Calculated properties

[PBEsol] Si supercell with 3 Si removed and 1 As and 1 Sb inserted (q = −1, structure 360905): energy relative to the starting structure = -0.48 eV
[r2SCAN] HfO2: the (−111) surface of monoclinic HfO2 with 2 F, 2 N, 1 O and 1 H added, structure 5acadf: energy relative to the starting structure = -10.14 eV